Computed values

β-Ga2O3 (C2/m) with La on 4.17% of the Ga sites (1.6×10²¹ cm⁻³) (periodic array of neutral dopants, site beside 6 O, at the undoped r2SCAN lattice, site symmetry m, no spin-orbit coupling) was studied in TASK on r2SCAN geometries (remark: the same calculation in HSE06 missed its lab check; other states lie between the host-like edges), where its theoretical bandgap shift upon doping, measured between the host-like band edges equals 0.163 eV.